DFT results

1. ordered Ta0.5Nb0.5Al3 (space group Cmmm), -2.25% biaxial strain in the (010) plane, other dimensions held: DFT-PBEsol density of electronic states g(E) within roughly 0.2 eV on either side of the Fermi level 0.130 states/eV per atom, strain-induced change in total energy 18.96 meV/atom, average in-plane stress (tensile positive) -9.133 GPa
2. ZrWN2 (space group P-6m2): WC density of electronic states g(E) within roughly 0.2 eV on either side of the Fermi level 0.153 states/eV per atom, Fermi velocity averaged over the Fermi surface 2.805 10⁵ m/s
3. HfTaGe2 (space group P4/mmm): rev-vdW-DF2 density of electronic states g(E) within roughly 0.2 eV on either side of the Fermi level 0.508 states/eV per atom, Fermi velocity averaged over the Fermi surface 5.050 10⁵ m/s, modulus of rigidity (Hill average) 60.51 GPa, aggregate Young's modulus Y (VRH) 157.5 GPa, elastic constant C11 210.1 GPa, elastic constant C12 148.2 GPa
4. ZnIn (space group P-6m2): DFT (LDA) density of electronic states g(E) within roughly 0.2 eV on either side of the Fermi level 0.379 states/eV per atom, Fermi velocity averaged over the Fermi surface 13.40 10⁵ m/s
5. Ge2SbGaTe5 (space group P3m1), -1.6% biaxial strain in the (0001) plane: rev-vdW-DF2 (remark: doubtful) density of electronic states g(E) within roughly 0.2 eV on either side of the Fermi level 0.335 states/eV per atom, strain-induced change in total energy 3.348 meV/atom
6. Ti (space group Fm-3m): DFT-PBEsol density of electronic states g(E) within roughly 0.2 eV on either side of the Fermi level 1.658 states/eV per atom, Fermi velocity averaged over the Fermi surface 3.527 10⁵ m/s
7. LaLuTi2O6 (space group P4/mmm): DFT-PBE density of electronic states g(E) within roughly 0.2 eV on either side of the Fermi level 0.420 states/eV per atom
8. Hf2CoRu3Si4 (space group C222): DFT (LDA) density of electronic states g(E) within roughly 0.2 eV on either side of the Fermi level 0.458 states/eV per atom
9. Ir4CdAlB4 (space group C2/m): vdW-DF2 density of electronic states g(E) within roughly 0.2 eV on either side of the Fermi level 0.234 states/eV per atom
10. Mg2CuO3 (space group Immm), +0.8% uniaxial strain along [010]: DFT-PBE density of electronic states g(E) within roughly 0.2 eV on either side of the Fermi level 0.474 states/eV per atom, spin polarization near the Fermi level -76.12 %, maximum local spin moment 0.588 μ_B, strain-induced change in total energy 0.135 meV/atom, axial stress under uniaxial loading (tensile positive) 1.193 GPa
11. AlSb, freestanding sheet: DFT-r2SCAN density of electronic states g(E) within roughly 0.2 eV on either side of the Fermi level 0.420 states/eV per atom
12. TiPdTe2S2 (space group P2/m): AM05 density of electronic states g(E) within roughly 0.2 eV on either side of the Fermi level 0.495 states/eV per atom
13. Cr2AlNbSe6 (space group R3): DFT-PBE density of electronic states g(E) within roughly 0.2 eV on either side of the Fermi level 0.314 states/eV per atom, spin polarization near the Fermi level -57.94 %, maximum local spin moment 3.081 μ_B
14. ordered PtIn1.5Ga0.5 (space group P-4m2), at 3 GPa: DFT-PBE density of electronic states g(E) within roughly 0.2 eV on either side of the Fermi level 0.395 states/eV per atom
15. Ta4Nb2N3 (space group Cm), +2% biaxial strain in the (001) plane: DFT-r2SCAN density of electronic states g(E) within roughly 0.2 eV on either side of the Fermi level 0.356 states/eV per atom, strain-induced change in total energy 15.30 meV/atom, average in-plane stress (tensile positive) 9.235 GPa
16. TaWO4 (space group Cmmm), -1% biaxial strain in the (001) plane: DFT-PBE density of electronic states g(E) within roughly 0.2 eV on either side of the Fermi level 0.463 states/eV per atom, strain-induced change in total energy 4.013 meV/atom, average in-plane stress (tensile positive) -5.330 GPa
17. ReSSe (space group P63mc): rev-vdW-DF2 density of electronic states g(E) within roughly 0.2 eV on either side of the Fermi level 0.725 states/eV per atom
18. Fe2Co3Ni3 (space group Pmmm), +2.4% uniaxial strain along [100]: DFT (LDA) density of electronic states g(E) within roughly 0.2 eV on either side of the Fermi level 0.928 states/eV per atom, spin polarization near the Fermi level -55.05 %, maximum local spin moment 2.623 μ_B
19. ordered AuGaSe1.5Te0.5 (space group P3m1): RPBE+D3 density of electronic states g(E) within roughly 0.2 eV on either side of the Fermi level 0.329 states/eV per atom
20. VNbO4 (space group Cmmm), at 4 GPa: AM05 density of electronic states g(E) within roughly 0.2 eV on either side of the Fermi level 0.575 states/eV per atom, spin polarization near the Fermi level 81.98 %, maximum local spin moment 1.415 μ_B
21. FeNbO2Se2 (space group Cmmm): DFT-PBEsol (remark: not the ground state) density of electronic states g(E) within roughly 0.2 eV on either side of the Fermi level 0.700 states/eV per atom, spin polarization near the Fermi level -25.32 %, maximum local spin moment 2.965 μ_B
22. VMoSi4 (space group Cmmm): DFT-PBE density of electronic states g(E) within roughly 0.2 eV on either side of the Fermi level 0.358 states/eV per atom
23. CdSrHg2 (space group Fm-3m): PBE+rVV10L density of electronic states g(E) within roughly 0.2 eV on either side of the Fermi level 0.507 states/eV per atom, Fermi velocity averaged over the Fermi surface 8.460 10⁵ m/s
24. rock-salt HfN (space group Fm-3m): DFT (LDA) density of electronic states g(E) within roughly 0.2 eV on either side of the Fermi level 0.298 states/eV per atom, Fermi velocity averaged over the Fermi surface 11.11 10⁵ m/s